Computed values

| formula | space group | theory | average volume per atom [Å³ per atom] |
|---|---|---|---|
| NaNiOsO4 | P2/c, monoclinic | r²SCAN+U | 12 |
| Ta2ICl | P-6 | r²SCAN+rVV10 | 28 |